DFT results

Task: estimate the PBEsol at r²SCAN's lattice result for C_i-H_i in 4H-carborundum [No. 186] (4H polytype, charge +1, Cs symmetry, local vibrational mode: the 2nd highest of 6, mainly a stretch of C-C).
Answer: harmonic wavenumber 1529 1/cm

Task: estimate the rev-vdW-DF2 result for the band of the bend of GeH bonded to two Ge (one mode per cell) at the reacting site after the step GeH3* → GeH* + H2(g) (at two bonded surface atoms (Ge-GeH3 and Ge-H)) on otherwise H-covered Si(110) (1.3 nm² cell) (remark: the product may have lower forms).
Answer: harmonic wavenumber 533 1/cm

Q: What does r2SCAN meta-GGA give for Al_Hf-H_i in hafnium(IV) oxide [No. 29] (charge -2, C1 symmetry, local vibrational mode: the 3rd highest of 3)?
A: The harmonic wavenumber is 1117 1/cm, the ω_harm (96-site cell, 1 k-point) is 1126 1/cm, the harmonic LVM frequency ω after D-for-H substitution at the defect is 827 1/cm and the ¹⁸O-labelled mode wavenumber in the harmonic approximation (label replacing one ¹⁶O at 2.27 Å from the H of the defect) is 1115 1/cm.

Task: estimate the DFT (PBEsol) result for the band of the O-H stretch of hydrogen-bonded OH bonded to Si (one mode per cell) at the reacting site after the step Hf-O-H* + SiH3(NiPr2) → Hf-O-SiH3* + HNiPr2 (earlier: HfCl4 binds at O-H and loses Cl as HCl, then H2O replaces the grafted group's Cl with OH, releasing HCl (three times)) on α-cristobalite SiO2(101) with a single-silanol density of 4.9 nm⁻² (computational cell 1.6 nm² in area) (remark: such values missed their lab check in r2SCAN+rVV10; the product may have lower forms).
Answer: harmonic wavenumber 3141 1/cm

Task: estimate the PBEsol at r²SCAN's lattice result for O_As-H_i in zinc-blende aluminium arsenide (charge 0, Cs symmetry, local vibrational mode: the 2nd highest of 10 found about its light atoms, a bend or wag of H across its bonds to Al and Al) (remark: further local modes may be missing).
Answer: ω_harm (64-site cell, 1 k-point) 695 1/cm

Q: What does PBEsol at r²SCAN's lattice give for V_N-H_i in w-aluminium nitride (charge +2, C3v symmetry, local vibrational mode: the only one, 2-fold degenerate) (remark: the H fills the vacancy)?
A: The harmonic wavenumber is 925 1/cm.

Task: estimate the r²SCAN+rVV10 result for a gain peak (mostly the N-C stretch of CH3 bonded to N) in the infrared difference spectrum (after less before, reacting groups only, field normal to the surface, 20 cm-1 line width) of the step Hf(NEtMe)4 → Hf(NEtMe)3* + NEtMe* on Si3N4(0001) (β phase, clean surface) (computational cell 1.5 nm² in area) (remark: such values missed their lab check in r2SCAN+rVV10; the product may have lower forms).
Answer: harmonic wavenumber 1036 1/cm

Q: What does DFT (PBEsol) give for the band of the O-H stretch of hydrogen-bonded OH bonded to two Al (2 modes per cell) at the reacting site before the step O-H* + Hf(MeCp)2Me(OMe) → O-Hf(MeCp)2(OMe)* + CH4 on hydroxylated α-Al2O3(0001), with 15.3 bridging OH per nm² (1.4 nm² cell) (remark: such values missed their lab check in r2SCAN+rVV10)?
A: The intensity-weighted average harmonic wavenumber is 3402 1/cm.

Q: What does ωB97X-D3(BJ) give for gaseous VI2 (name: vanadium diiodide)?
A: The harmonic frequency ω_1 (of 4 modes, lowest first) is 30 1/cm, the harmonic frequency ω_2 (of 4 modes, lowest first) is 34 1/cm, the harmonic frequency ω_3 (of 4 modes, lowest first) is 154 1/cm and the harmonic frequency ω_4 (of 4 modes, lowest first) is 359 1/cm.

Task: estimate the DFT (PBEsol) result for the band of the O-H stretch of hydrogen-bonded OH2 bonded to Ga (the 3rd highest in wavenumber of 5 such; one mode per cell) on GaN(0001) with OH and H2O coadsorbed in a 3:1 ratio and occupying all top-layer Ga sites (computational cell 1.0 nm² in area) (remark: the slab has an unscreened polarization field).
Answer: harmonic wavenumber 2606 1/cm

Q: What does ωB97X-D3(BJ) give for gaseous TaO2F⁻ (doublet, anion of: fluorodioxotantalum)?
A: The harmonic frequency ω_1 (of 6 modes, lowest first) is 135 1/cm, the harmonic frequency ω_2 (of 6 modes, lowest first) is 203 1/cm, the harmonic frequency ω_3 (of 6 modes, lowest first) is 294 1/cm, the harmonic frequency ω_4 (of 6 modes, lowest first) is 574 1/cm, the harmonic frequency ω_5 (of 6 modes, lowest first) is 882 1/cm and the harmonic frequency ω_6 (of 6 modes, lowest first) is 950 1/cm.

Task: estimate the rev-vdW-DF2 result for the band of the S-C stretch of CH2 bonded to C and S (mixed with the skeletal bend at Ru bonded to 9 Ru and S; one mode per cell) at the reacting site after the step EtSH → SEt* + H* (EtSH dissociates at a bond to H) on clean Ru(0001) (computational cell 1.0 nm² in area) (remark: such values missed their lab check in r2SCAN+rVV10; the product may have lower forms).
Answer: harmonic wavenumber 597 1/cm

Q: What does RPBE at r²SCAN's lattice give for H_i-H_i in anatase titanium(IV) oxide (charge +2, C2h symmetry, local vibrational mode: the 3rd highest of 4, shared by the defect's H and H)?
A: The harmonic wavenumber is 931 1/cm.

Task: estimate the ωB97X-D3(BJ) result for gaseous CFBrI (name: bromofluoroiodomethyl radical).
Answer: harmonic frequency ω_1 (of 6 modes, lowest first) 149 1/cm, harmonic frequency ω_2 (of 6 modes, lowest first) 291 1/cm, harmonic frequency ω_3 (of 6 modes, lowest first) 355 1/cm, harmonic frequency ω_4 (of 6 modes, lowest first) 436 1/cm, harmonic frequency ω_5 (of 6 modes, lowest first) 834 1/cm and harmonic frequency ω_6 (of 6 modes, lowest first) 1182 1/cm

Task: estimate the rev-vdW-DF2 result for the band of the bend of CH bonded to three C (2 modes per cell) at the reacting site before the step C-H* + HfCl4 → C-HfCl3* + HCl on diamond (111) face with all top-layer carbon atoms singly terminated by hydrogen (computational cell 0.9 nm² in area).
Answer: intensity-weighted average harmonic wavenumber 1230 1/cm

Q: What does ωB97X-D3(BJ) give for gaseous MgH2⁻ (doublet, anion of: magnesium dihydride) (remark: the ion is at best metastable)?
A: The harmonic frequency ω_1 (of 3 modes, lowest first) is 534 1/cm, the harmonic frequency ω_2 (of 3 modes, lowest first) is 1332 1/cm and the harmonic frequency ω_3 (of 3 modes, lowest first) is 1344 1/cm.